In2Ga2NSb3 (space group P3m1, No. 156); DFT-PBEsol; θD^el: 224.0 K
CsNa2Bi (space group Pmmn, No. 59); DFT-PBEsol; θD^el: 117.8 K
RhPt4Au4 (space group I4/mmm, No. 139); PET-OMat-S (machine-learned potential); θD^el: 197.8 K
HfSiC2 (space group P3m1); DFT-PBEsol; θD^el: 410.5 K